Simulation summary

When the (100) surface of Mg3ZnTe4 (P-43m) (ending in half a plane of Mg over 2 Te) is calculated with r2SCAN+rVV10, the vertical relaxation of surface magnesium (negative towards the centre of the slab) is -2.54 angstrom.
When the (001) surface plane of β-CrPO4 (top layer a half-occupied layer of Cr, then O) is calculated with r2SCAN+U, the vertical relaxation of surface chromium (negative towards the centre of the slab) is -0.39 angstrom.
We ran r2SCAN on the (111) surface plane of Na2RuO3 (C2/c, No. 15) (top layer O, then O and Na3Ru) and found that its vertical relaxation of surface oxygen (negative towards the centre of the slab) is -0.17 angstrom.
When the (010) surface plane of Cu2HgSiTe3S (Cm, No. 8) (top layer CuTe, then HgSiTeS) is calculated with r2SCAN+rVV10, the vertical relaxation of surface copper (negative towards the centre of the slab) is -1.09 angstrom and the vertical relaxation of surface tellurium (negative towards the centre of the slab) is 0.22 angstrom.
We ran r2SCAN on the (001) surface plane of AlV3O9 (C2/c, No. 15) (top layer a half-occupied layer of AlO, then O) and found that its vertical relaxation of surface oxygen (negative towards the centre of the slab) is -0.18 angstrom and its vertical relaxation of surface aluminum (negative towards the centre of the slab) is -0.74 angstrom.
We ran r2SCAN on the (001) surface plane of Sr2Ir5B4 (Fmmm, No. 69) (top layer a half-occupied layer of Ir, then Sr) and found that its vertical relaxation of surface iridium (negative towards the centre of the slab) is -0.14 angstrom.
We ran r2SCAN on the (310) surface plane of Cu2Ru3O8 (C2/m, No. 12) (top layer O, then RuO) and found that its vertical relaxation of surface oxygen (negative towards the centre of the slab) is -0.14 angstrom.
We ran r2SCAN on the (100) surface plane of TlEuMo2O8 (P4/nnc, No. 126) (top layer 2 O, then 2 O and TlEuMo2) and found that its vertical relaxation of surface oxygen (negative towards the centre of the slab) is 0.01 angstrom.
We ran r2SCAN on the (10-12) surface of YAuSi (P63/mmc) (ending in AuSi over 2 Y) and found that its vertical relaxation of surface gold (negative towards the centre of the slab) is -0.23 angstrom and its vertical relaxation of surface silicon (negative towards the centre of the slab) is -0.15 angstrom.
When the (0001) surface plane of rhombohedral Cr2Se3 (R-3, No. 148) (top layer a half-occupied layer of Cr, then 3 Se) is calculated with r2SCAN, the vertical relaxation of surface chromium (negative towards the centre of the slab) is -0.32 angstrom.
We ran r2SCAN on the (130) surface plane of SiO2 (C2/m, No. 12) (top layer O, then Si) and found that its vertical relaxation of surface oxygen (negative towards the centre of the slab) is -1.14 angstrom.
When the (20-3) surface of BiSe2 (C2/m) (ending in Se over Se and Se) is calculated with r2SCAN+rVV10, the vertical relaxation of surface selenium (negative towards the centre of the slab) is -0.19 angstrom.